{"formula": "Pd2Al3", "sg": "P-3m1, trigonal", "case": "C at a vacancy of Pd near Pd on Al's site, replacing one 2d Al atom", "xc": "RPBE", "remark": "not checked against measurements; a lower pair with a displaced host atom isn't counted", "relative formation energy of C (most stable site = 0) under extreme Pd-rich conditions, at which a native defect forms at no energy cost [eV]": 0.88, "relative formation energy of C (most stable site = 0) under extreme Al-rich conditions, at which a native defect forms at no energy cost [eV]": 2.30, "formation energy relative to the most stable C site, at the midpoint of the chemical potential range [eV]": 1.57}
{"formula": "TiSi2", "sg": "Cmcm, orthorhombic", "case": "point defect C_Si, the 4c Si site whose nearest neighbor is Si at 2.38 Å", "xc": "DFT-PBEsol", "remark": "not checked against measurements", "relative formation energy of C (most stable site = 0) under extreme Si-rich conditions, at which a native defect forms at no energy cost [eV]": 0.77}
{"formula": "Al3Ta", "sg": "I4/mmm, tetragonal", "case": "V_Al-C_i, vacancy on the 4d Al site, D022 structure", "xc": "DFT-PBEsol", "remark": "not checked against measurements", "relative formation energy of C (most stable site = 0) under extreme Al-rich conditions, at which a native defect forms at no energy cost [eV]": 1.57, "relative formation energy of C (most stable site = 0) under extreme Ta-rich conditions, at which a native defect forms at no energy cost [eV]": 0.82, "formation energy relative to the most stable C site, at the midpoint of the chemical potential range [eV]": 1.19}
{"formula": "PtAl2", "sg": "Fm-3m, cubic", "case": "substitutional C (C_Al) in the off-centre configuration", "xc": "DFT (r2SCAN)", "remark": "not checked against measurements; a lower pair with a displaced host atom isn't counted; only metastable, as the same atoms are lower as a pair", "relative formation energy of C (most stable site = 0) under extreme Pt-rich conditions, at which a native defect forms at no energy cost [eV]": 2.07}
{"formula": "ZrSi", "sg": "Cmcm, orthorhombic", "case": "V_Zr-C_i", "xc": "RPBE", "remark": "not checked against measurements", "relative formation energy of C (most stable site = 0) under extreme Zr-rich conditions, at which a native defect forms at no energy cost [eV]": 5.68, "relative formation energy of C (most stable site = 0) under extreme Si-rich conditions, at which a native defect forms at no energy cost [eV]": 0.36, "formation energy relative to the most stable C site, at the midpoint of the chemical potential range [eV]": 2.17}
{"formula": "Ag", "sg": "Fm-3m, cubic", "case": "V_Ag-C_i", "xc": "RPBE", "remark": "not checked against measurements", "formation energy above that of the most favorable C site [eV]": 0.66}